Simulation summary

When CuRh2Ge (Fm-3m, No. 225) is calculated with DFT (r2SCAN), the mean atomic volume is 13.1 Å³ per atom.